Mo5 Ta1 W1 (I4mm), Ti on the Mo site (Ti_Mo) (site 1 of 5), 1 in 25 by r2SCAN+D3(BJ) -> substitutional energy 0.09 eV
Ga1 In1 S1 Te1 (P-6m2), Sb on the Te site (Sb_Te), 1 in 8 by vdW-DF2 -> substitutional energy 0.96 eV
Ni5 P1 Zn1 (P4/mmm), C on the P site (C_P), 1 in 4 by SevenNet-l3i5 (machine-learned potential) -> substitutional energy 2.67 eV
6H-zinc sulfide, Sc on the Zn site (Sc_Zn) (site 2 of 3), 1 in 18 by PET-OMat-S+D3(BJ) (machine-learned potential) -> substitutional energy -1.26 eV
beta-gallium selenide, C on the Se site (C_Se), 1 in 16 by DFT (LDA) (remark: doubtful: it includes the strain energy of another functional's geometry) -> substitutional energy 4.33 eV
Fe1 Pt9 Zr2 (P4/mmm), W on the Zr site (W_Zr), 1 in 4 by DFT-r2SCAN (remark: not the ground state) -> substitutional energy 3.88 eV
Fe1 V3 (Pm-3n), Ni on the Fe site (Ni_Fe), 1 in 8 by PET-OMat-S (machine-learned potential) -> substitutional energy -0.05 eV
La4Ti3O12 (R-3), Te substituting for Ti (site 1 of 2), 1 in 6 by r2SCAN+D3(BJ)-ATM -> substitutional energy 8.96 eV
B4 Hf1 Nb2 (Immm), Ga on the B site (Ga_B) (9-fold site), 1 in 20 by mBEEF -> substitutional energy 2.27 eV
L10 NiPt (P4/mmm), Ag substituting for Ni, 1 in 16 by DFT-PBEsol -> substitutional energy 0.85 eV
B4 Fe1 Mn3 (Pm), Cu on the Fe site (Cu_Fe), 1 in 4 by SevenNet-0 (machine-learned potential) -> substitutional energy 1.51 eV
magnesium metasilicate perovskite, Bi on the Mg site (Bi_Mg), 1 in 8 by DFT-PBEsol -> substitutional energy 9.06 eV
Hf3 Ni2 Si4 (C2/m), Al on the Si site (Al_Si) (3-fold site), 1 in 12 by optB88-vdW (remark: doubtful: it includes the strain energy of another functional's geometry) -> substitutional energy 0.31 eV
skutterudite rhodium triarsenide, Ru on the Rh site (Ru_Rh), 1 in 8 by r2SCAN+rVV10 -> substitutional energy 0.71 eV
PdPt3S4 (P42/m), Se substituting for S, 1 in 16 by DFT-r2SCAN -> substitutional energy 0.40 eV
δ-WN (P-6m2), Y substituting for W, 1 in 18 by DFT-HSE06 (remark: doubtful: the cells may differ in a second way, such as a distortion that only some of them made, so their differences needn't come from the stated change) -> substitutional energy -3.64 eV
VPd3 (Pm-3m), Ni substituting for Pd, 1 in 24 by SevenNet-0 (machine-learned potential) -> substitutional energy 0.23 eV
Ti2C (I41/amd), Zn substituting for Ti, 1 in 16 by WC (remark: doubtful: it includes the strain energy of another functional's geometry) -> substitutional energy 2.24 eV
Ga1 N1 Ti2 (P6_3/mmc), Ni on the Ga site (Ni_Ga), 1 in 8 by DFT-r2SCAN -> substitutional energy 1.11 eV
zinc silicate phase II, Ni on the Zn site (Ni_Zn), 1 in 8 by DFT-PBEsol -> substitutional energy 2.55 eV
Pt2 Ta5 V1 (P-4m2), Al on the Pt site (Al_Pt), 1 in 8 by PET-OMat-S (machine-learned potential) -> substitutional energy 0.95 eV
ramsdellite TiO2 (Pnma), Ce substituting for Ti, 1 in 8 by DFT-r2SCAN -> substitutional energy 0.35 eV
α-N3Rb (I4/mcm), K incorporated on the Rb sublattice, 1 in 8 by vdW-DF2 -> substitutional energy -0.01 eV
Y3Ru2Au (P4/mmm), Li substituting for Au, 1 in 4 by PET-OMAD-S (machine-learned potential) -> substitutional energy 1.35 eV